Simulation summary

formula & symmetry & theory & result \\
\hline
monoclinic Cs$_{6}$Cr$_{2}$O$_{7}$ & P2$_{1}$/c & r2SCAN+U & E(VB) − E(VB−1) in the spin channel of the valence-band maximum 0.00 eV \\
RbAg2YCl6 & R3 & r2SCAN+rVV10 & energy separation ΔE to the next valence band 0.00 eV \\
orthorhombic Y$_{3}$SiS$_{2}$ & Immm & r²SCAN & ε$_{2}$ at 3 eV excluding the intraband (Drude) term 7.6; ε$_{2}$ at 5 eV excluding the intraband (Drude) term 6.0 \\
monoclinic Rb$_{2}$Cr$_{2}$SnSe$_{6}$ & C2/m & r2SCAN+rVV10 & formation energy from the elements -0.97 eV per atom \\
hexagonal DyCdGa & P$\bar{6}$2m & r²SCAN & Ga 4p PDOS per atom integrated over occupied states 2.9; occupied Ga 4p band center relative to the Fermi level -2.31 eV \\
cubic Cs$_{2}$SrPbCl$_{6}$ & Fm$\bar{3}$m & r2SCAN+rVV10 & density of states effective mass for electrons 2.0 m_0; effective DOS N$_{c}$ (T = 300 K) 6.9e+19 cm⁻³; energy separation between the two lowest conduction bands 0.31 eV; valence-band hole effective mass 1.0 m_0; valence band DOS mass 2.4 m_0; effective density of states at the valence band edge at 300 K 9.3e+19 cm⁻³ \\
half-Heusler HfIrAs & - & r²SCAN & electronic density of states at the Fermi level N(E$_{F}$) 0.005 per eV per atom \\
Ca6Cu2Al & Immm & r²SCAN & worst-axis resistivity scaling figure of merit ρ$_{0}$ × λ 48.4 ×10⁻¹⁶ Ω m² \\
LaCo2Ge2 & I4/mmm & r²SCAN & bare plasma frequency ω$_{pl}$ 3.16 eV; Fermi-surface rms average of v$_{F}$ 3.20 ×10⁵ m/s; λ × ρ$_{0}$ 17.0 ×10⁻¹⁶ Ω m²; minimum plasma frequency 2.89 eV; maximum plasma frequency 3.65 eV; electrical resistivity times electron mean free path (ρ·λ) for transport along the best axis 13.3 ×10⁻¹⁶ Ω m² \\
tetragonal Hf$_{2}$Nb$_{2}$Au & I4/mmm & r²SCAN & average volume of hafnium atoms by Bader partitioning 16.1 Å3; average volume of niobium atoms by Bader partitioning 19.4 Å3; average volume of gold atoms by Bader partitioning 24.9 Å3 \\
tetragonal CaPd$_{4}$In$_{6}$ & I$\bar{4}$2m & r²SCAN & elastic shear modulus 30.0 GPa; Young's modulus 80.5 GPa; Poisson ratio (ν) 0.34; crystallographic density D$_{x}$ 7.88 g/cm^3; bulk modulus 85.4 GPa; Ranganathan–Ostoja-Starzewski anisotropy index 0.22 \\
trigonal YMgAl$_{4}$ & P$\bar{3}$m1 & r²SCAN & unscreened Drude plasma frequency ħω_p 3.99 eV; minimum Drude plasma frequency over polarization directions 3.73 eV; lowest plasmon excitation energy 14.42 eV; Q$_{LSP}$ (−ε′/ε″) at 633 nm 0.23; absorptance averaged over the solar spectrum in the opaque limit 30 %; fraction of daylight transmitted by a 10-nm-thick film 12 % \\
tetragonal La$_{2}$AgAl$_{7}$ & P$\bar{4}$m2 & r²SCAN & La-5d N(E$_{F}$) per eV per La atom 0.39; La-4f N(E$_{F}$) per eV per La atom 0.11; Ag-4d N(E$_{F}$) per eV per Ag atom 0.040; Al-3p N(E$_{F}$) per eV per Al atom 0.16 \\
RhKH2Cl8 & P-1, No. 2 & r2SCAN+rVV10 & hole mass parallel to the c-axis 5.5 m_0; effective mass of holes at 5° to the ac-plane normal 14 m_0; m$_{h}$* (2° from a*) 19 m_0 \\
Ba8Pd2Pt3 & C2/m & r²SCAN & average volume per atom 40.6 Å³ per atom \\
triclinic C$_{11}$H$_{8}$ClN$_{3}$O & P$\bar{1}$ & r2SCAN+rVV10 & shortest H–N bond length 1.02 Å; shortest C–H bond length 1.08 Å; shortest C–O bond length 1.23 Å; shortest C–N bond length 1.33 Å; closest C–C contact distance 1.38 Å; shortest C–Cl bond length 1.74 Å \\
KAgAlF6 & C2 & r2SCAN shifted to the HSE06 gap & computed offset of the absorption onset above the band gap 0.10 eV; direct absorption onset at α = 10 μm⁻¹ 3.79 eV; linear absorption coefficient (direct transitions, 589 nm) 0.00 per μm; limiting efficiency of a 0.5-micrometre-thick solar cell based on the direct absorption spectrum 4.1 % \\
tetragonal La$_{2}$Cu$_{4}$AgGe$_{3}$ & P$\bar{4}$m2 & r²SCAN & electronic density of states at the Fermi level N(E$_{F}$) 0.32 per eV per atom \\
Sc4RhPd3 & P4/mmm & r²SCAN & bare plasma frequency ω$_{pl}$ 5.60 eV; Fermi-surface rms average of v$_{F}$ 6.03 ×10⁵ m/s; λ × ρ$_{0}$ 10.0 ×10⁻¹⁶ Ω m²; minimum plasma frequency 5.44 eV; maximum plasma frequency 5.89 eV; electrical resistivity times electron mean free path (ρ·λ) for transport along the best axis 9.70 ×10⁻¹⁶ Ω m² \\
orthorhombic CaLaCuSi$_{3}$ & Fmmm & r²SCAN & EFG asymmetry parameter η at the Cu site 0.11; Cu quadrupolar coupling constant C$_{Q}$ (absolute value) 23.1 MHz; highest nuclear quadrupole resonance frequency of copper 11.6 MHz \\
Ba8Sr2Mg & C2/m & r²SCAN & average volume per atom 60.2 Å³ per atom \\
rhombohedral Ag$_{6}$ZnIn & R$\bar{3}$ & r²SCAN & volume-normalised absorption cross-section of a small spherical particle in water over 400–700 nm 14 μm²/μm³; volume-normalised absorption cross-section of a small spherical particle in water over 700–1350 nm 2.6 μm²/μm³ \\
tetragonal ScPt$_{9}$In$_{2}$ & P4/mmm & r²SCAN & Sc-3d N(E$_{F}$) per eV per Sc atom 0.20; Pt-5d N(E$_{F}$) per eV per Pt atom 0.82; In-5s N(E$_{F}$) per eV per In atom 0.10; In-5p N(E$_{F}$) per eV per In atom 0.085 \\
ZrGaAl & Pnma & r²SCAN & Zr-4d N(E$_{F}$) per eV per Zr atom 0.36; Ga-4s N(E$_{F}$) per eV per Ga atom 0.005; Ga-4p N(E$_{F}$) per eV per Ga atom 0.060; Al-3p N(E$_{F}$) per eV per Al atom 0.059 \\